Simulation summary

According to r²SCAN+rVV10, Hg3Tl6SeS2 (space group C2/m) has a density of states at the Fermi level of 0.18 per eV per atom.
According to DFT (r2SCAN), Sc12Co5Sn (space group Immm) has a density of states at the Fermi level of 0.55 per eV per atom.
At the DFT (r2SCAN) level, SrLa2B18 (space group P4/mmm) shows a density of states at the Fermi level of 0.094 per eV per atom.
At the DFT (r2SCAN) level, ScHf3S6 (space group C2/m, no. 12) shows a density of states at the Fermi level of 0.47 per eV per atom.
According to DFT (r2SCAN), Y4SiSeS2 (space group P2/m, no. 10) has a density of states at the Fermi level of 0.32 per eV per atom.
According to DFT (r2SCAN), Yb8Tl3 (space group P-1, no. 2) has a density of states at the Fermi level of 0.86 per eV per atom.
At the DFT (r2SCAN) level, LuB2C2 (space group P4/mbm, no. 127) shows a density of states at the Fermi level of 0.15 per eV per atom.
According to DFT (r2SCAN), Sr2Pd4In3Sb (space group P-4m2) has a density of states at the Fermi level of 0.37 per eV per atom.
According to DFT (r2SCAN), ScPdSi2 (space group Cmcm, no. 63) has a density of states at the Fermi level of 0.31 per eV per atom.
At the DFT (r2SCAN) level, Hf2Ni2Bi (space group P4/mbm, no. 127) shows a density of states at the Fermi level of 0.34 per eV per atom.
According to DFT (r2SCAN), ZrCoNi2 (space group P4/mmm, no. 123) has a density of states at the Fermi level of 0.58 per eV per atom.
At the DFT (r2SCAN) level, Ni2RhPt3 (space group P4/mmm, no. 123) shows a density of states at the Fermi level of 0.99 per eV per atom.
At the DFT (r2SCAN) level, LaYPd4Ga2 (space group Pmc21, no. 26) shows a density of states at the Fermi level of 0.41 per eV per atom.
According to r²SCAN+rVV10, Ba3TiP3 (space group Cmce, no. 64) has a density of states at the Fermi level of 0.49 per eV per atom.
At the DFT (r2SCAN) level, Sc2Mg3Co2 (space group Cmmm) shows a density of states at the Fermi level of 0.41 per eV per atom.
At the DFT (r2SCAN) level, ScFeIr (space group Imma, no. 74) shows a density of states at the Fermi level of 0.54 per eV per atom.
According to DFT (r2SCAN), Y2Pd4ZnAl3 (space group P-4m2) has a density of states at the Fermi level of 0.64 per eV per atom.
According to DFT (r2SCAN), Rh4Sn3Sb (space group Pm, no. 6) has a density of states at the Fermi level of 0.46 per eV per atom.
At the DFT (r2SCAN) level, TiPd3In2 (space group P4/mmm, no. 123) shows a density of states at the Fermi level of 0.30 per eV per atom.
At the DFT (r2SCAN) level, NbRhPtZn (space group I-4m2) shows a density of states at the Fermi level of 0.35 per eV per atom.
At the DFT (r2SCAN) level, LaRhPd2Ga4 (space group R-3m, no. 166) shows a density of states at the Fermi level of 0.33 per eV per atom.
At the r²SCAN+rVV10 level, SrCaY2Te4 (space group P2/m, no. 10) shows a density of states at the Fermi level of 0.44 per eV per atom.
At the DFT (r2SCAN) level, Ti2Ta3Nb (space group P21/m, no. 11) shows a density of states at the Fermi level of 1.39 per eV per atom.
According to DFT (r2SCAN), ScZrCoZn (space group F-43m) has a density of states at the Fermi level of 0.59 per eV per atom.
At the r²SCAN+rVV10 level, SrLa2YSe4 (space group P2/m, no. 10) shows a density of states at the Fermi level of 0.48 per eV per atom.
According to DFT (r2SCAN), Sc5GeBi2 (space group Pnma, no. 62) has a density of states at the Fermi level of 0.71 per eV per atom.
At the r²SCAN+rVV10 level, BaRhBi (space group C2/m, no. 12) shows a density of states at the Fermi level of 0.38 per eV per atom.
According to DFT (r2SCAN), NaAg2Cd4 (space group I4/mmm, no. 139) has a density of states at the Fermi level of 0.35 per eV per atom.
According to DFT (r2SCAN), Ti10Sn3Sb3 (space group P-62m, no. 189) has a density of states at the Fermi level of 0.53 per eV per atom.
According to r²SCAN+rVV10, ThPo2Cl2 (space group C2/m) has a density of states at the Fermi level of 0.21 per eV per atom.
According to DFT (r2SCAN), BaZn2Al3 (space group P6/mmm) has a density of states at the Fermi level of 0.39 per eV per atom.
At the DFT (r2SCAN) level, Zr3PdAl3Ge2 (space group P-62m, no. 189) shows a density of states at the Fermi level of 0.56 per eV per atom.